Calculated properties

tetragonal InPtMg (#107) was studied in rMS-RPBEl, where its volume equals 18.0 Å³ per atom.
Within HSE, Zr2InB2 (Cmmm) (remark: without LO-TO splitting) is found to have a highest zone-center phonon frequency of 980 cm⁻¹.
Within r2SCAN-L, tetragonal MgRb₂H₄ (#139) is found to have a formation energy of -0.34 eV per atom.
Within LDA, orthorhombic InPS₃ (#71) is found to have a formation energy of -0.33 eV per atom.
MgCd2S3 (P-3m1) (+3% biaxial strain in the (0001) plane) was studied in HSE, where its calculated smallest direct gap equals 2.492 eV.
orthorhombic SnBaO₂ (#59) was studied in HSE (remark: doubtful: two programs disagree under PBEsol), where its density equals 4.842 g/cm³.
tetragonal AlGa₂In₂P₅ (#119) was studied in PET-OMAD-S (machine-learned potential) (remark: without LO-TO splitting), where its highest zone-center phonon frequency equals 429 cm⁻¹.
Within HSE, orthorhombic AlV₅ (#65) is found to have a volume of 13.4 Å³ per atom.
Within r²SCAN, HfPd2O6 (P-31m) is found to have a static dielectric constant of 20.6.
Within r²SCAN, tetragonal CuCeOTe (#129) is found to have a volume of 20.0 Å³ per atom.
CsLi2F3 (Immm) was studied in GW (G0W0 from r2SCAN), where its calculated band gap equals 11.10 eV.
ZrTe2 (P21/m) was studied in r²SCAN, where its elastic Debye temperature equals 207.5 K.